DFT results

r2SCAN+U predicts that ZnMn2(PO4)2 (C2/c, monoclinic) has a zz component of the Zn electric-field-gradient tensor in its principal axis system of -2.43 ×10²¹ V/m², an EFG asymmetry parameter η at the Zn site of 0.82, a Zn NQCC (absolute value) of 7.17 MHz and a max. NQR freq. (Zn) of 1.95 MHz.